Task: estimate the r2SCAN+D3(BJ)-ATM+SOC result for Hf2GeN4 (No. 122) (+2.4% uniaxial deformation along [001]).
Answer: energy relative to the unstrained structure 5.361 meV/atom and axial stress under uniaxial loading (tensile positive) 5.485 GPa

Task: estimate the MEAM (force field) result for L12 TiPd3 (Pm-3m) (+0.75% biaxial strain in the (111) plane).
Answer: energy relative to the unstrained structure 1.457 meV/atom and mean in-plane stress σ∥ (positive = tensile) 2.046 GPa

Task: estimate the PET-OMAD-S (machine-learned potential) result for InGa5Bi6 (No. 156) (biaxially strained by -1% in the (0001) plane).
Answer: energy relative to the unstrained structure 1.456 meV/atom and mean in-plane stress σ∥ (positive = tensile) -0.725 GPa

Task: estimate the GGA-PBEsol result for Ga2PSb (No. 160) (biaxially strained by -1.2% in the (0001) plane).
Answer: energy relative to the unstrained structure 3.157 meV/atom and mean in-plane stress σ∥ (positive = tensile) -1.777 GPa